DFT results

With RPBE//rev-vdW-DF2, we obtain for the decomposition of surface-bound C2H5 to surface-bound C2H4 and hydrogen adatom on Mo(321) an Ea from the adsorbed reactant of 0.21 eV.

Calculations on the elementary step cyclo[CH(O)CH2CH2CHCHCH]* → 1,3-CHD* + O* over Ru(0001) (chd: 1,3-cyclohexadiene) with rev-vdW-DF2 (remark: this method missed its lab check) yield an Ea from the adsorbed reactant of 0.63 eV.

Calculations on decomposition of adsorbed AlH(CH3)Cl to adsorbed AlHCl and adsorbed CH3 on Al/Ni-terminated NiAl(110) with optB88-vdW//rev-vdW-DF2 (remark: the same calculation in rev-vdW-DF2 missed its lab check) yield an Ea from the adsorbed reactant of 0.79 eV and an ETS − E(gas-phase reactant) of -1.08 eV.

Calculations on the decomposition of surface-bound NHN to surface-bound NH and nitrogen adatom on Rh(211) with optB88-vdW//rev-vdW-DF2 (remark: the same calculation in rev-vdW-DF2 missed its lab check) yield an Ea from the adsorbed reactant of 0.46 eV.

With optB88-vdW//rev-vdW-DF2, we obtain for dissociation of adsorbed CCH2CH2C into 2 adsorbed CH2C on Ir(111) (remark: the same calculation in rev-vdW-DF2 missed its lab check) an Ea from the adsorbed reactant of 1.48 eV.

With RPBE//rev-vdW-DF2, we obtain for surface decomposition of SiH3Cl* to SiH2Cl* + H* on the Si termination of tetragonal-phase MoSi2(112) (remark: the reactant is unbound in this method, so this means little) an Ea from the adsorbed reactant of 0.34 eV.

Calculations on NH3* → NH2* + H* on the Ni/Si-terminated NiSi(010) surface (lattice parameters b < a < c) with rev-vdW-DF2 (remark: this method missed its lab check) yield an Ea from the adsorbed reactant of 0.62 eV and an ETS − E(gas-phase reactant) of -0.49 eV.

Calculations on the reaction Mo(N(CH3)2)4* → Mo(N(CH3)2)3* + N(CH3)2* on Mo/N-terminated β-Mo2N(001) with optB88-vdW//rev-vdW-DF2 (remark: the same calculation in rev-vdW-DF2 missed its lab check) yield an Ea from the adsorbed reactant of 0.14 eV and an ETS − E(gas-phase reactant) of -3.97 eV.